Computed values

With r2SCAN, we obtain for a free-standing 0.61 nm diameter [111] nanowire of HfN [Fm-3m] (20 atoms per repeat, as Hf10N10) a fraction of bulk bonds broken in the ideal cut (bond cutoff 2.7 Å) of 37 % and a fraction of undercoordinated atoms in the ideal bulk-cut structure of 80 %. Calculations on an isolated [100] wire in vacuum, 0.62 nm in diameter, of HfAl$_{3}$ [I4/mmm] (D0₂₂ phase, 7 atoms per 1D unit cell, Al$_{5}$Hf$_{2}$) with r2SCAN yield a fraction of bulk bonds broken in the ideal cut (bond cutoff 3.33 Å) of 48 % and a fraction of undercoordinated atoms in the ideal bulk-cut structure of 100 %. Calculations on a free-standing 2.05 nm diameter [0001] nanowire of MoP [P-6m2] (73 atoms per repeat, as Mo37P36) with r2SCAN yield a fraction of bulk bonds broken in the ideal cut (bond cutoff 2.94 Å) of 10 % and a fraction of undercoordinated atoms in the ideal bulk-cut structure of 29 %. With r2SCAN, we obtain for an isolated [0001] wire in vacuum, 1.59 nm in diameter, of WC [P$\bar{6}$m2] (W$_{27}$C$_{27}$ per period, 54 atoms in total) a fraction of bulk bonds broken in the ideal cut (bond cutoff 2.64 Å) of 11 % and a fraction of undercoordinated atoms in the ideal bulk-cut structure of 33 %.